crystal, space group, case, method, remark, result
(001)-oriented BaHfN2 surface, P4/nmm, "Ba-terminated, with N beneath", r²SCAN, -, surface energy 0.57 J/m²
LiZn(CO3)(OH), Pmn21, vacancy on the Li sublattice, r2SCAN with HSE06 band edges, further charges may be stable, transition level above valence band (0/-1) 1.91 eV; transition level below conduction band (0/-1) 4.01 eV
At5Br3K8, R-3m, "H in an interstitial position, at the allowed chemical potentials that minimize its formation energy", r2SCAN+rVV10 with HSE06 band edges, -, formation energy with Fermi level in mid gap 2.71 eV
InO14P4Sb, Pna21, -, r²SCAN, -, volume 12.8 Å³ per atom
Sb2O3, Pccn, "(010) surface, ending in O over Sb, from the bulk band edges", r²SCAN, -, electron affinity 3.44 eV
GeIrSe4, C2/m, -, r2SCAN+rVV10, -, calculated layer band gap 0.00 eV
LaMnTeO6, C2/c, "(011) surface, ending in 2 O over 2 O and MnTe", r2SCAN+U, -, surface energy 0.92 J/m²
Cu2O14Sr9Zn4, C2/m, "Zn antisite on the Sr site, site multiplicity 4, Wyckoff letter i, coordinates 0.19, 0, 0.73", r2SCAN with HSE06 band edges, -, zero phonon line (electron capture at charge +1) 2.73 eV; relaxation energy (electron capture at charge +1) 0.77 eV; mean phonon energy (electron capture at charge +1) 55 meV; lower bound on the Huang Rhys factor (electron capture at charge +1) 13.8; classical barrier to nonradiative capture (electron capture at charge +1) 1.26 eV; emission peak if radiative (electron capture at charge +1) 1.96 eV